Simulation summary

With r²SCAN, without spin-orbit coupling, averaged at 300 K, over all directions, we obtain for Mg₈Ge₈As₁₂P₃N (No. 5) a mean hole mass of 0.67 mₑ. Calculations on the (0001) surface of AlGeSe3 (P-31m) with the study of adsorption in HSE06 (starting from r²SCAN+rVV10's structures) yield an adsorption energy of CO by HSE06 of -0.01 eV. Calculations on Ag₂S (No. 63) with r²SCAN+rVV10 yield a binding energy of a hydrogen-like donor of 26.4 meV, an orbital radius of a hydrogen-like donor of 16.0 Å and a static permittivity that screens a point charge of 16.6. Calculations on a (0001)-oriented surface of CaBi₂Te₄ (No. 166) with the study of adsorption in HSE06+D4 (starting from r²SCAN+rVV10's structures) yield an adsorption energy of CO by HSE06+D4 of -0.10 eV. Calculations on the (100) surface of MnRhGe (Pnma) with r²SCAN yield a surface energy of 1.45 J/m2. With r²SCAN+U, we obtain for Sc₃CrO₆ (No. 148) an energy of formation of -3.56 eV/atom. Calculations on stannite Cu₂CdGeSe₄ with r²SCAN yield a calculated least direct gap of 0.16 eV and a calculated band gap with spin-orbit coupling of 0.11 eV. Experiment gives it a band gap of 1.29 eV (α, stannite type) and a band gap of 1.2 eV (α, stannite type). Calculations on a (112)-oriented surface of Mn₃Co₄Al (No. 139) with r²SCAN yield a work function of 4.12 eV.